We ran r²SCAN on r²SCAN+rVV10 geometries on the adsorbed product of the step O-MoCl4* + H2O → O-MoCl3(OH)* + HCl (earlier: MoCl5 binds at O-H and loses Cl as HCl) on hydroxylated α-Al2O3(0001), with 15.3 bridging OH per nm² (coverage 0.73 per nm²) (remark: the product may have lower forms) and found that its vacuum-level shift upon adsorption (vs. the adsorbate-free surface) is 1.42 eV.

When a single F-for-O substitution in amorphous-phase Ga2O3 (O site, pre-defect bonds to Ga of 1.81/1.89/1.90 Å, EF = EC, vs. ½F2 and ½O2) is calculated with HISS (remark: a learned potential made the glass; not checked against measurements; one site in one model), the E^f (q = +1) is 0.88 eV.

When the gas-phase dissociative electron attachment e⁻ + AlMe2(AsH3) → AlMe2⁻ + AsH3 is calculated with PBE0-D3(BJ)//ωB97X-D3(BJ) (remark: not checked against measurements), the thermodynamic threshold energy at 0 K is -0.40 eV.

When a free-standing 3.01 nm thick (111) film of RuAl [Pm-3m, cubic] (conduction along [10-1] at 300 K, decomposed by atomic-sphere projection, 35 layers of atoms, each face ending in aluminum) is calculated with r2SCAN, the proportion of the total ballistic conductance G_bal in atomic plane 25 from the top (a plane of aluminum) is 0.2 %, the proportion of the total ballistic conductance G_bal in atomic plane 26 from the top (a plane of ruthenium) is 6.1 %, the proportion of the total ballistic conductance G_bal in atomic plane 27 from the top (a plane of aluminum) is 0.2 %, the proportion of the total ballistic conductance G_bal in atomic plane 28 from the top (a plane of ruthenium) is 5.6 %, the proportion of the total ballistic conductance G_bal in atomic plane 29 from the top (a plane of aluminum) is 0.1 % and the proportion of the total ballistic conductance G_bal in atomic plane 30 from the top (a plane of ruthenium) is 5.1 %.